Simulation summary

We ran harmonic transition-state theory on rev-vdW-DF2 on SiH<sub>4</sub>(ads) → SiH<sub>3</sub>(ads) + H(ads) on the Ru(10-15) surface (remark: this method missed its lab check on barriers; it probably has a faster way to split; no saddle, as the path falls straight to the products; a reactant or product has no intact minimum) and found that its log10 of the backward rate constant in s⁻¹ (300 °C, per site at unit coverages) is 10.2.